Computed values

## Fm-3m Au(100) on P21/c La2SiO5(010), fit 4
r2SCAN+rVV10 results
shortest interatomic distance across the interface: 2.18 angstrom
interface dipole barrier: 0.883 eV

## Au(110) (Fm-3m) grown on Ba2ZnBi2(010) (Ibam), fit 2
r2SCAN+rVV10 results
shortest interatomic distance across the interface: 2.81 angstrom
interface dipole barrier: 2.28 eV

## YbHg(100) (Pm-3m) grown on SrMoO4(001) (I4_1/a)
r2SCAN+rVV10 results
shortest interatomic distance across the interface: 2.24 angstrom
interface dipole barrier: -0.485 eV

## ZrSi2(010) (Cmcm) grown on SiO2(001) (P4_32_12)
r2SCAN+rVV10 results
shortest interatomic distance across the interface: 1.93 angstrom

## Ca(100) (Fm-3m) grown on MgGeP2(001) (I-42d), fit 3
r2SCAN+rVV10 results
shortest interatomic distance across the interface: 2.71 angstrom

## Ni(100) (Fm-3m) grown on NaInSe2(10-11) (R-3m)
r2SCAN+rVV10 results
shortest interatomic distance across the interface: 2.30 angstrom
interface dipole barrier: 0.727 eV

## Im-3m Nb(100) on Fm-3m PbSe(100)
r2SCAN+rVV10 results
shortest interatomic distance across the interface: 2.54 angstrom
interface dipole barrier: -0.170 eV

## Ag(111) (Fm-3m) grown on RbNdO2(10-14) (R-3m)
r2SCAN+rVV10 results
shortest interatomic distance across the interface: 2.34 angstrom
interface dipole barrier: 2.20 eV

## CoPt(001) (P4/mmm) grown on SrBi2Ta2O9(100) (Cmc2_1)
r2SCAN+rVV10 results
shortest interatomic distance across the interface: 1.92 angstrom
interface dipole barrier: -1.28 eV

## Zr5Te4(100) (I4/m) grown on YSF(0001) (P6_3/mmc)
r2SCAN+rVV10 results
shortest interatomic distance across the interface: 2.18 angstrom
interface dipole barrier: -0.493 eV

## P63/mmc Re(10-11) on F-43m GaP(110)
r2SCAN+rVV10 results
shortest interatomic distance across the interface: 2.27 angstrom
interface dipole barrier: 0.500 eV

## MoO2(10-1) (P2_1/c) grown on NiWO4(120) (P2/c)
r2SCAN+rVV10 results
shortest interatomic distance across the interface: 1.97 angstrom
interface dipole barrier: 0.711 eV